crystal & symmetry & case & theory & remark & result \\
\hline
Cd2ZnSe3 & Imm2 & Se vacancy, site 2b at 0 0.5 0.72 & r²SCAN+rVV10 with HSE06 band edges & - & transition level (+2/0) above E$_v$ 1.04 eV; transition level (+2/0) below E$_c$ 0.67 eV \\
SrZn(CO3)2 & R-3 & (0001) surface, ending in half a plane of Zn over CO3 & r2SCAN & - & outward shift δz of outer Zn atoms with respect to mid-slab -0.31 Å \\
monoclinic HfO$_2$ & - & tantalum–lanthanum defect pair (TaHf–LaHf) & r2SCAN & - & donor level (+1/0) above E$_v$ 0.00 eV; acceptor level (0/-1) above E$_v$ 4.03 eV; double acceptor level (-1/-2) above E$_v$ 4.52 eV \\
ZnInGaO$_4$ & R3m & lithium dopant on an indium site (LiIn) & r²SCAN with HSE06 band edges & - & free-to-bound emission linewidth at room temperature (electron capture in charge state -1) 0.59 eV \\
BaZnPF & P4/nmm & P on F's site & HSE06 & further charges may be stable & acceptor level (0/-1) above E$_v$ 0.97 eV; acceptor level (0/-1) below E$_c$ 0.26 eV \\
rutile ZnF$_2$ & P4$_2$/mnm & interstitial copper ($\mathrm{Cu_{i}}$) & HSE06 & - & double donor level (+2/+1) above E$_v$ 3.15 eV; double donor level (+2/+1) below E$_c$ 3.01 eV \\
sulvanite-type Cu$_3$TaS$_4$ & - & interstitial hydrogen ($\mathrm{H_{i}}$), growth conditions most conducive to defect formation & r²SCAN with HSE06 band edges & - & midgap formation energy 2.19 eV \\
BiCoSe & P213 & I on Se's site, in the growth that favours it most & r²SCAN with HSE06 band edges & - & charge-state +1 formation energy (E$_F$ at the VB maximum) 1.19 eV; charge-state 0 formation energy (E$_F$ at the VB maximum) 1.97 eV \\
GaN & - & magnesium–boron defect pair (MgGa–BGa) & HSE06 & shallow levels aren't counted & highest stable charge state q$_{max}$ 0 e; minimum stable charge -1 e \\
GeO$_2$ & P3$_1$21 & migration of the indium interstitial, α-quartz, q=+1 & HSE06 & The lowest form's or the saddle's largest moves, in the smaller cell and then in HSE06, add up to over 0.8 Å, so HSE06's value is less sure & migration energy along [0 0 1] 0.50 eV \\
Ca2NiN2 & I4/mmm & (110) surface, ending in Ca2NiN2 over Ca2NiN2, from the bulk band edges & HSE06 & - & electron affinity χ 2.12 eV \\
Ba$_3$Sn$_2$(1 0 5) surface & P4$_3$2$_1$2 & BaSn termination above Ba$_2$Sn & r2SCAN & - & work function φ 2.77 eV \\
Ba4InNbO8 & Cmmm & (100) surface, ending in 2 O over Ba4InNbO4 & r2SCAN & - & surface energy γ 0.98 J m⁻² \\
BaP$_3$ & C2/m & nitrogen dopant on a phosphorus site (NP), 8j position, fractional coordinates 0.08, 0.27, 0.71, at the defect's most favourable allowed chemical potentials & r²SCAN+rVV10 with HSE06 band edges & - & midgap formation energy 1.35 eV \\
Gd$_3$CdAlS$_7$(10$\bar{1}$0) surface & P6$_3$ & half a plane of Cd termination above S, from the bulk band edges & HSE06 & - & electron affinity χ 2.53 eV \\
spinel ZnRh$_2$O$_4$ & - & vacancy on the zinc sublattice (VZn), growth conditions most conducive to defect formation & r²SCAN with HSE06 band edges & - & midgap formation energy 1.16 eV \\
UAl2 & Fd-3m & (111) surface, ending in 3 Al over U & r2SCAN & - & work function φ 4.44 eV \\
ICl$_3$ & P2$_1$/c & sulfur dopant on a chlorine site (SCl), Wyckoff position 4e at (0.29, 0.08, 0.32) & HSE06 & - & donor level (+1/0) above E$_v$ 1.10 eV; donor level (+1/0) below E$_c$ 1.79 eV; acceptor level (0/-1) above E$_v$ 1.58 eV; acceptor level (0/-1) below E$_c$ 1.31 eV \\
BaIr & R$\bar{3}$m & - & r²SCAN+rVV10 & - & saturation magnetization 0.14 T; spin polarization at E$_F$ -26 % \\
calcite-type ZnCO$_3$ & - & - & r²SCAN with HSE06 band edges & only lower bounds & p-type doping limit above the VBM 0.72 eV; n-type doping limit below the CBM 1.74 eV \\
B1 LiH & - & chromium dopant on a lithium site (CrLi) & r²SCAN with HSE06 band edges & - & transition level (+5/+4) above E$_v$ 0.16 eV; transition level (+5/+4) below E$_c$ 3.81 eV; transition level (+4/+2) above E$_v$ 0.34 eV; transition level (+4/+2) below E$_c$ 3.63 eV; double donor level (+2/+1) above E$_v$ 2.32 eV; double donor level (+2/+1) below E$_c$ 1.65 eV \\
ScAuAl$_4$Ge$_2$(10$\bar{1}$1) surface & R$\bar{3}$m & half a plane of Sc termination above Al & r2SCAN & - & mean of the two principal surface stresses (tension positive) 0.9 N/m \\
LaSb$_3$Te$_6$ & P2$_1$/m & lanthanum-on-antimony antisite defect (LaSb), Wyckoff position 2e (0.95, 0.25, 0.69), at the chemical potential limit most favorable to the defect & r²SCAN+rVV10 with HSE06 band edges & - & midgap formation energy 0.44 eV \\
GaSb & - & tellurium–gallium defect pair (TeSb–GaSb) & r2SCAN & - & E$_{bind}$ (isolated defects minus complex) for $\mathrm{Ga_{Sb}}^{-2}$ + $\mathrm{Te_{Sb}}^{+1}$ -> ($\mathrm{Ga_{Sb}}$-$\mathrm{Te_{Sb}}$)$^{-1}$ 0.45 eV \\
ordered Hg$_{0.5}$Cd$_{0.5}$S(0 1 0) surface & Pna2$_1$ & HgCdS$_2$ termination above HgCdS$_2$ & r²SCAN+rVV10 & - & mean of the two principal surface stresses (tension positive) 0.2 N/m \\
cubic Y$_2$O$_3$ & Ia$\bar{3}$ & vacancy–hafnium defect pair (VY–HfY) & PBE0 & the host may rearrange around Hf_Y–v_Y(+1) & E$_{bind}$ (isolated defects minus complex) for $\mathrm{Hf_{Y}}^{+1}$ + $\mathrm{V_{Y}}^{0}$ -> ($\mathrm{Hf_{Y}}$-$\mathrm{V_{Y}}$)$^{+1}$ 0.34 eV \\
Cu2CdSnSe2S2 & C2 & F on S's site & DD-RSH-CAM & - & transition level (+1/-1) above E$_v$ 1.06 eV; transition level (+1/-1) below E$_c$ 0.14 eV \\
3C-SiC & - & vacancy on the silicon sublattice (VSi) & HSE06 & v_Si can rearrange into a lower defect; another spin is within 0.1 eV & magnetic moment (q = 0) 0 Bohr magnetons \\
MnSb$_2$O$_6$(10$\bar{1}$2) surface & P$\bar{3}$1m & O termination above Sb, from the bulk band edges & HSE06 & - & valence band maximum below the vacuum level 7.93 eV \\
SrRhPt(1 0 1) surface & Imma & Sr termination above RhPt$_2$ & r2SCAN & - & work function φ 1.79 eV \\
Al$_2$TiO$_5$(0 1 0) surface & Cmc2$_1$ & O (out of AlO$_2$) termination above Ti, O, O, Al, AlO (out of AlO$_2$) and 2 O & r2SCAN & - & E$_{SS}$ − E$_V$ (filled surface states) 2.43 eV; bulk CBM minus lowest unoccupied surface-state energy 0.11 eV; mean of the two principal surface stresses (tension positive) 1.7 N/m \\
wolframite-type MgWO$_4$(0 1 1) surface & - & O termination above Mg, from the bulk band edges & r2SCAN & - & valence band maximum below the vacuum level 6.63 eV \\